evGW0@r2SCAN run on Sr2LaSbO6 (space group C2/m) finished: theoretical smallest direct gap = 6.394 eV
r2SCAN+D3(BJ) run on orthorhombic YSeCl (space group #59) finished: highest zone-centre vibration of the computed cell = 262.1 cm⁻¹
DFT (LDA) run on hexagonal Nb3Co2Al3 (space group #189), in the unit cell of Nb3Co2In3 finished: density of states within about 0.2 eV of the Fermi level = 1.106 states/eV per atom, largest spin moment on one atom = 0.000 μB
DFT-HSE06 run on CaScZn4 (space group Pmmm), +2% biaxial strain in the (001) plane (remark: without LO-TO splitting) finished: highest zone-center phonon frequency = 211 cm⁻¹
SevenNet-l3i5 (machine-learned potential) run on zinc-blende beryllium selenide, biaxially strained by -2.4% in the (111) plane finished: energy relative to the unstrained cell = 11.03 meV/atom, mean in-plane stress, positive in tension = -4.321 GPa
DFT-r2SCAN run on NaLiZrF6 (space group P312) (remark: doubtful) finished: mean electron effective mass = 5.97 electron masses
r2SCANh run on MgBe2P2 (space group P-3m1) finished: theoretical band gap = 1.52 eV
DFT-HSE06 run on tetragonal GdCuOSe (space group #129), +2.25% strain along [100], no Poisson relaxation finished: theoretical band gap = 2.12 eV